Pb(OH)Br (Pnma): calculated and measured properties

Density
- calculated, r2SCAN: 6.55 g/cm³
- calculated, r2SCAN+rVV10: 6.75 g/cm³
- experiment: 6.721 g/cm³ (rhombic (laurionite-type, bromolaurionite), single crystal, 292 K, printed as specific gravity)